LiOH (P4/nmm) / hybrid DFT (HSE06) / calculated smallest direct gap: 6.15 eV / calculated band-gap energy (incl. SOC): 6.14 eV
RaHfSi3O9 (P-6c2) / DFT (r2SCAN) / Si-site V_zz: 2.76 ×10²¹ V/m² / (V_xx − V_yy)/V_zz at the Si site: 0.53
KBe2(BO3)F2 (R32) / DFT (r2SCAN) / valence-band hole effective mass within the ab plane: 2.4 m_0
Cu2Au2Ga (C2/c) / DFT (r2SCAN) (remark: metallic, and in good metals electrons carry most of the heat) / bulk/shear modulus ratio: 5.23 / longitudinal wave speed c_L: 3.65 km s⁻¹ / shear wave velocity: 1.42 km s⁻¹ / v_m: 1.61 km s⁻¹ / Debye characteristic temperature: 196 K / lower limit of lattice thermal conductivity: 0.60 W/mK
YCu2Al4 (Pnma) / DFT (r2SCAN) / interband ε_2 averaged over 800–2500 nm: 37
In8Te12S3 (C2/c) / r2SCAN+rVV10 / energy separation ΔE to the next valence band: 0.00 eV
ZrMoC2 (R-3m) / DFT (r2SCAN) / interband ε_2 averaged over 800–2500 nm: 35
Pb2Pa2O7 (Cmmm) / DFT (r2SCAN) / energy separation ΔE to the next valence band: 0.58 eV
Zr2Ag2Al (Cmmm) / DFT (r2SCAN) / nearest-neighbour Ag–Ag distance: 2.81 Å / minimum Zr–Al interatomic distance: 2.94 Å
CaHgCl2 (R-3m) / hybrid DFT (HSE06) / calculated smallest direct gap: 3.87 eV / calculated band-gap energy (incl. SOC): 3.44 eV / calculated SOC-corrected minimum direct gap: 3.76 eV
Sc2CoCuIn4 (Amm2) / DFT (r2SCAN) / avg. Bader charge (Sc): 1.50 e / avg. Bader charge (Co): -0.85 e / avg. Bader charge (Cu): -0.83 e / avg. Bader charge (In): -0.33 e
BaAuGa2Si (Imm2) / DFT (r2SCAN) / Fermi-level DOS including spin-orbit effects: 0.34 per eV per atom
Tl3TbTm2Se6 (C2/m) / r2SCAN+rVV10 / hole effective mass perpendicular to the ab plane: 0.16 m_0 / a-axis hole effective mass: 0.46 m_0 / effective mass of holes in the b direction: 0.46 m_0
BaHfWN4 (P2_1/m) / DFT (r2SCAN) / formation energy from the elements: -1.1 eV/atom
LiAcAgGe2 (I-4m2) / DFT (r2SCAN) / wavelength of the dip in reflectivity: 540 nm / R_min at the reflectivity dip: 40 %
Zr5Pb3Si (P6_3/mcm) / DFT (r2SCAN) / volume per atom: 22 A^3/atom